Calculated properties

Calculations on LaCu4Zn [F-43m] with DFT-r2SCAN yield a Re ε_r at 633 nm wavelength of -3.1 and an imaginary permittivity ε″ at 633 nm of 28.